DFT results

Crystal & Space group & Functional & Conduction-band effective mass [m0] \\
\hline
Al1 Ga1 Li2 O4 & C222$_1$ & GGA-PBE & 0.45 \\